Computed values

Task: estimate the vdW-DF2 result for Sn3AsO4F3 (space group R3).
Answer: V/N 20 Å³ per atom

Q: What does evGW0@r2SCAN give for CdIn4P4Se (space group R3m)?
A: The calculated lowest direct band-gap energy E_dir is 1.227 eV.

Task: estimate the PET-OMat-S (machine-learned potential) result for MgScZn4 (space group Pmmm).
Answer: V/N 17 Å³ per atom

Q: What does DFT (PBEsol) give for Sr2PtO4 (space group Cmmm) (remark: doubtful)?
A: The static dielectric constant is 11.

Q: What does HSE06 hybrid DFT give for BaLu2O3 (space group P-3m1)?
A: The density of states within about 0.2 eV of the Fermi energy is 0.168 states/eV per atom.

Q: What does MS-PBEl give for AlPbO3 (space group P-31m) (remark: doubtful: the gap is so narrow that the bands may be inverted)?
A: The reciprocal of the direction-averaged inverse hole effective mass is 0.101 m_0.

Task: estimate the HSE06 hybrid DFT result for Mo5RuCuAl (space group Pmm2).
Answer: density of states within about 0.2 eV of the Fermi energy 0.444 states/eV per atom

Q: What does HSE06 hybrid DFT give for Cs2Sn2Cl5I (space group Amm2) (+2% biaxial strain in the (001) plane)?
A: The calculated bandgap energy is 2.1 eV.

Task: estimate the r2SCANh result for ordered Sn0.25Ge0.75O2 (space group C2/m).
Answer: calculated lowest direct band-gap energy E_dir 3.067 eV

Q: What does r2SCAN meta-GGA give for InVO4 (space group I41/amd) (remark: doubtful: two programs disagree under PBEsol)?
A: The static dielectric constant is 20.

Task: estimate the DFT-LDA result for W2AlInO8 (space group Cm) (remark: doubtful: it includes the strain energy of another functional's geometry).
Answer: heat of formation -2.5 eV atom⁻¹

Q: What does DFT-LDA give for NbNi5 (space group F-43m)?
A: The heat of formation is -0.2 eV atom⁻¹.

Q: What does SevenNet-l3i5 (machine-learned potential) give for SrAuSb (space group P-6m2)?
A: The bulk modulus K is 38 GPa.

Task: estimate the SCAN+rVV10 result for LaInZnSn (space group Pmmm) (remark: doubtful).
Answer: mean Fermi velocity ⟨vF⟩ 6.596 10⁵ m/s

Q: What does SevenNet-0 (machine-learned potential) give for ZnAlBO4 (space group I-4) (remark: without LO-TO splitting)?
A: The maximum zone-center phonon frequency (no LO-TO splitting) is 905 cm⁻¹.

Q: What does r2SCAN meta-GGA give for VSe2 (space group R3m) (under 1 GPa)?
A: The net spin moment is 0.3 μB per atom.

Task: estimate the DFT-LDA result for CsRbOsO4 (space group I-4).
Answer: mean high-frequency relative permittivity 2.518 and n∞ (orientational average) 1.587

Q: What does r2SCAN+rVV10 give for GaSb4P2As3 (space group Imm2)?
A: The density of states within about 0.2 eV of the Fermi energy is 0.310 states/eV per atom.

Task: estimate the HSE06 hybrid DFT result for TiRh5 (space group Cmmm).
Answer: V/N 14 Å³ per atom

Task: estimate the WC result for cubic CaSiO3 perovskite (space group Pm-3m).
Answer: calculated bandgap energy 3.9 eV

Q: What does DFT (PBEsol) give for Mg2Y3Ag (space group P4/mmm)?
A: The intrinsic resistivity at 300 K is 53 uOhm cm.

Q: What does r2SCAN+D4 give for zinc-blende GaSb (space group F-43m) (at 4 GPa)?
A: The V/N is 27 Å³ per atom.

Q: What does LMBJ give for LiYTe2 (space group R-3m)?
A: The reciprocal of the direction-averaged inverse hole effective mass is 0.426 m_0.

Q: What does r2SCAN+D4 give for trigonal Se (biaxially strained by -3% in the (10-10) plane)?
A: The total energy per atom referenced to zero strain is 6.920 meV per atom and the average in-plane stress (tensile positive) is -1.289 GPa.